| Compound | Space group | Case | Functional | Bader charge of Zr (one atom 4.3 Å from the defect's centre) [e] |
|---|---|---|---|---|
| monoclinic ZrO2 | P2_1/c | point defect Zr_i, charge +2 | r²SCAN | 2.67 |